Calculations on the (100) surface of HgZnTe2 (Pmn21) (6.6 Å film) with mBEEF yield a valence band maximum below the vacuum level of 5.45 eV. Calculations on a sheet of BiAsSe3 (R3m) (2 layers) with vdW-DF-C09 yield a valence band maximum below the vacuum level of 5.45 eV.